DFT results

We ran DFT (r2SCAN) on CuTa3O8 [P21/c, No. 14] and found that its electronic permittivity by r2SCAN is 6.71.
We ran DFT (r2SCAN) on InAl2Sb3 [Cc, No. 9] and found that its electronic permittivity by r2SCAN is 11.30.